[DFT-r2SCAN] amorphous form of InGaZnO4, Ga atom (bonded to 4 O; 3.85 Å from the defect) at an O vacancy (charge 0; the missing O was bonded to 3 In and 1 Zn; nearest metals In at 1.5 Å, In at 2.0 Å, In at 2.4 Å, Zn at 2.5 Å and Zn at 3.1 Å) (remark: such values missed their lab check; a learned potential made the glass): quadrupole coupling C_Q of ⁷¹Ga = -10.8 MHz, field-gradient asymmetry η = 0.69